Calculated properties

When 1L MoSe2 with an AlO1.29N0.14 overlayer is calculated with r²SCAN (remark: a learned potential made the glass; this method failed its lab check), the insulator density is 3.122 g/cm^3 and the ε_inf (insulator) is 2.936.

We ran r2SCAN with HSE06 band edges on niobium-site vanadium in monoclinic aluminum niobate and found that its (-/2-) defect level above the top of the valence band is 4.90 eV and its (-/2-) defect level below the bottom of the conduction band is 0.22 eV.

When Ag3 Ca4 F12 in Im-3, cubic is calculated with r²SCAN, the spin wave stiffness D is 25 meV Å² and the exchange constant A is 0.03 pJ/m.

We ran r2SCAN + SOC on Cu3 Ni1 Rh1 in Cc, monoclinic and found that its Ni orbital moment for magnetization along [−0.78 0 1] is 0.047 μB, its Rh orbital moment for magnetization along [−0.78 0 1] is 0.027 μB and its Rh orbital moment for magnetization along the b axis is 0.027 μB.

When Ag1 Pd2 Pt4 in C2/m, monoclinic is calculated with r²SCAN, the EFG asymmetry parameter η at the Ag site is 0.24.

When a v_Ti-Nb_Ti pair in anatase titanium dioxide is calculated with HSE (remark: the host may rearrange around v_Ti(0)), the E_bind (Fermi level in the middle of the gap, energy cost of separating the pair) is 0.40 eV.

We ran r²SCAN on Al1 Au1 Nb1 in I4mm, tetragonal and found that its absolute value of the nuclear quadrupole coupling constant of gold is 102 MHz and its highest ν_NQR(Au) is 51.2 MHz.

When titanium difluoride (TiF2) in Pc, monoclinic is calculated with r2SCAN+U+rVV10 shifted to the HSE06 gap, the computed offset of the absorption onset above the band gap is 0.01 eV, the direct optical absorption onset E_onset at 10 μm⁻¹ is 1.89 eV, the optical absorption coefficient for vertical transitions at a wavelength of 589 nm is 13 per μm and the ideal PCE at 0.5 μm absorber thickness (direct transitions only) is 26.4 %.

When Fe1 Ni1 Si2 Zr1 in I-4m2, tetragonal is calculated with r2SCAN + SOC, the MCA constant is 0.089 MJ/m³ and the magneto-crystalline anisotropy energy E_MCA is 0.038 meV per magnetic atom.

When the 193Ir Mössbauer spectrum of Ge2 Ir1 Nd1 in Immm, orthorhombic is calculated with r²SCAN, the Ir Mössbauer ΔEQ is -2.77 mm/s, the principal component of the electric field gradient at the iridium site is -16.1 ×10²¹ V/m² and the EFG asymmetry parameter η at the Ir site is 0.85.

We ran r²SCAN on the 197Au Mössbauer spectrum of Sc4Co3Au in P4/mmm and found that its Au Mössbauer ΔEQ is 0.11 mm/s, its principal component of the electric field gradient at the gold site is 1.04 ×10²¹ V/m² and its EFG asymmetry parameter η at the Au site is 0.00.

We ran r2SCAN+rVV10 on a Pd(110) contact to 1L MoS2 and found that its change in E_vac after adding the 2D layer is 0.222 eV.

We ran r²SCAN on copper(III) fluoride (CuF3) in Im-3, cubic (at 300 K) and found that its phonon frequency below which 50% of the heat is carried for a grain size of 100 nm is 97 cm⁻¹ and its phonon frequency below which 90% of the heat is carried for a grain size of 100 nm is 329 cm⁻¹.

When I12 V2 W1 in C2/m, monoclinic is calculated with r²SCAN, the Curie point is 31 K, the T_ord (mean field) is 94 K, the Weiss temperature is 94 K, the bandwidth of the spin-wave dispersion is 55 meV, the spin wave stiffness D is 15 meV Å² and the exchange constant A is 0.04 pJ/m.

We ran r²SCAN on Au4 Bi1 Y1 in F-43m, cubic and found that its N(EF) with SOC is 0.18 per eV per atom.

We ran r²SCAN on Ca2 Ir2 Mg1 in C2/c, monoclinic and found that its principal component of the electric field gradient at the iridium site is -17.0 ×10²¹ V/m², its EFG asymmetry parameter η at the Ir site is 0.74, its absolute value of the nuclear quadrupole coupling constant of iridium is 336 MHz and its highest ν_NQR(Ir) is 183 MHz.